Computed values

| Formula | Case | Method | Remark | Infrared intensity per cell for polarization perpendicular to the surface [km/mol] |
|---|---|---|---|---|
| α-cristobalite SiO2(101) with 4.9 single silanols per nm² | band of the antisymmetric deformation of CH3 bonded to Si (6 modes per cell) at the reacting site before the step O-SiMe3* + SiH2(NEt2)2 → O-SiH2(NEt2)* + SiMe3(NEt2) (earlier: SiMe3(NMe2) binds at O-H and loses NMe2 as HNMe2), 1.6 nm² cell | rev-vdW-DF2 | not checked against measurements | 8.1 |